DFT results

r2SCAN+rVV10//rev-vdW-DF2 run on adsorbed CH3C(CH2)OH on Co/Si-terminated CoSi2(110) (remark: the same calculation in rev-vdW-DF2 missed its lab check) finished: adsorption energy E_ads (negative = bound) = -1.51 eV, formation energy (gas-phase references: CH4, H2O, H2) = 2.22 eV
LAK on r2SCAN geometries run on amorphous InGaZnO4 of low density (5.24 g/cm³), In atom (neighbours O at 2.09, 2.12, 2.12, 2.29 and 2.34 Å; nearest metal Zn at 3.10 Å; 2.35 Å from the defect) at an O vacancy (charge +1; the missing O was bonded to 2 In, 1 Ga and 1 Zn; nearest metals Ga at 1.8 Å, Zn at 2.3 Å, In at 2.4 Å, In at 3.1 Å and Ga at 3.7 Å) (remark: a learned potential made the glass; this form is never the stable one in HSE06) finished: site-projected s spin magnetisation (PAW sphere) = 0.005 electrons, p-orbital spin population in the atom's PAW sphere = 0.000 electrons, d spin density integrated over the atom's PAW sphere = 0.001 electrons